First-principles data

- amorphous InGaZnO$_4$ cooled from the melt at 270 K/ps, Zn atom (bonded to 4 O; 3.04 Å from the defect) at interstitial H (charge -1; as H on metal; nearest metals In at 1.7 Å, Zn at 3.0 Å, Ga at 3.2 Å, Zn at 3.4 Å and Zn at 3.5 Å): r2SCAN meta-GGA (remark: not checked against measurements; a learned potential made the glass; usually not the lowest form at this charge; without the cell's charged background, about 0.2 eV higher per unit of positive charge; with the core hole its sign may differ) initial-state contribution to the Zn 1s binding energy shift from the average over Zn atoms in the defect-free film 0.08 eV, initial-state zinc 1s core-electron binding energy minus that of the same atom without the defect -0.05 eV